Within LAK, SrGe$_5$Te$_6$ in C2/m (remark: doubtful: it includes the strain energy of another functional's geometry) is found to have an enthalpy of formation of -0.14 eV atom⁻¹.

Within DFT (LDA), MgCd$_2$Zn$_3$Te$_6$ in Pmm2 (remark: doubtful: it includes the strain energy of another functional's geometry) is found to have an enthalpy of formation of -0.41 eV atom⁻¹.

Within DFT-r2SCAN, MgNa$_2$SnS$_4$ in P$\bar{4}$2m is found to have an enthalpy of formation of -1.14 eV atom⁻¹.

Within PET-OMAD-S (machine-learned potential), PtPdSi in Pnma is found to have an enthalpy of formation of -0.78 eV atom⁻¹.